the study of a defect in DD-RSH-CAM (on r²SCAN's structures) predicts that V_Br in Br3 Cl1 K2 Sr1 (space group #5) has a DD-RSH-CAM depth of the anion-vacancy donor level below the CBM of 1.33 eV, a defect acceptor ionization energy EA − EV from DD-RSH-CAM of 6.68 eV and a DD-RSH-CAM depth of the defect's deepest level from the nearer band edge of 1.33 eV. the study of a defect in DD-RSH-CAM (on r²SCAN's structures) predicts that V_N in Be2 Mg1 N2 (space group #164) has a DD-RSH-CAM depth of the anion-vacancy donor level below the CBM of 1.48 eV, a defect acceptor ionization energy EA − EV from DD-RSH-CAM of 5.14 eV and a DD-RSH-CAM depth of the defect's deepest level from the nearer band edge of 1.48 eV. the study of a defect in DD-RSH-CAM (on r²SCAN's structures) gives Br vacancy in Rb2SrBr4 (space group C2) a DD-RSH-CAM depth of the anion-vacancy donor level below the CBM of 1.19 eV, a defect acceptor ionization energy EA − EV from DD-RSH-CAM of 6.57 eV and a DD-RSH-CAM depth of the defect's deepest level from the nearer band edge of 1.19 eV. the study of a defect in DD-RSH-CAM (on r²SCAN's structures) gives V_O in O2 Se1 Y2 (space group #164) a DD-RSH-CAM depth of the anion-vacancy donor level below the CBM of 1.44 eV and a DD-RSH-CAM depth of the defect's deepest level from the nearer band edge of 1.56 eV.